Computed values

1. FrNb3O6 [R-3]: r²SCAN+rVV10 magnetic moment 0.00 μB/atom
2. tetragonal NbGa₂Al [I4̄m2]: r2SCAN magnetic moment 0.00 μB/atom
3. orthorhombic Y₂TeO₆ [P2₁2₁2₁]: HSE06 magnetic moment 0.00 μB/atom
4. rhombohedral copper ditelluride (CuTe₂) [R3̄m]: r²SCAN+D4 magnetic moment 0.00 μB/atom
5. ZnGa6ON6 [P63]: r2SCAN magnetic moment 0.00 μB/atom
6. RhTe [P63/mmc]: r2SCAN magnetic moment 0.00 μB/atom
7. Ba3HfO5 [P4/mmm]: r2SCAN magnetic moment 0.00 μB/atom
8. monoclinic Ge₂P₂Se₆ [Pc]: HSE06+D3 magnetic moment 0.00 μB/atom
9. orthorhombic Hf₄Ta₂TlPbB₈ [Imm2]: r2SCAN magnetic moment 0.00 μB/atom
10. orthorhombic FePd₃Cd [Cmmm]: r2SCAN (remark: the magnetic order is undecided) magnetic moment 0.77 μB/atom
11. monoclinic K₆Bi₂O [C2/m]: r²SCAN+rVV10 magnetic moment 0.00 μB/atom
12. K2MgBr4 [I4/mmm]: r²SCAN+rVV10 magnetic moment 0.00 μB/atom
13. orthorhombic NaTa₁₂Nb₄W₅TeSe [Amm2]: r2SCAN magnetic moment 0.00 μB/atom
14. triclinic NbXeF₇ [P1̄]: r²SCAN+rVV10 magnetic moment 0.00 μB/atom
15. orthorhombic Pd₅Tl₃ [Pmma]: r2SCAN magnetic moment 0.00 μB/atom
16. anti-bixbyite trimagnesium diarsenide: r²SCAN+rVV10 magnetic moment 0.00 μB/atom